{"compound": "a shorted capacitor of wurtzite Al0.67Sc0.33N (0001) between Ti-ended TiN(111) electrodes", "system": "8 cation planes thick, ordered alloy with zigzag chains of the rarer cation, rock-salt TiN strained to fit the film, abrupt single-domain model, polarized from bottom to top, with one N vacancy in the layer of cation plane 4 from the bottom, one per 55 Å², neutral cell", "method": "PBEsol on r2SCAN+rVV10 geometries", "remark": "not checked against measurements; the electrode is strained by up to 5.6%", "uncorrected E_form per vacancy with μ set by N2 at 0 K [eV]": 4.41}